Ca2AsPO7 (Cm, No. 8) / r2SCAN meta-GGA / elastic constant (C11) 161 GPa / elastic constant (C12) 42.5 GPa / elastic constant (C13) 59.0 GPa / elastic constant (C22) 131 GPa / elastic constant (C23) 80.4 GPa / elastic constant (C33) 127 GPa